HSE06@PBE run on monoclinic SnGeSi4N8 (#6), [001] axis strained by +3%, remaining dimensions unchanged finished: calculated bandgap energy = 3.9 eV
HSE06@PBE run on H2TaNbO6 (C2/c) finished: calculated bandgap energy = 5.7 eV